1. Br$_5$Cs$_2$LiNa$_2$ (C2/m, No. 12): PBEsol (remark: doubtful) orientationally averaged effective hole mass (harmonic average) 2.979 m₀
2. Bi$_2$S$_2$Sb$_2$SeTe$_3$ (Cm, No. 8): SCAN orientationally averaged effective hole mass (harmonic average) 0.252 m₀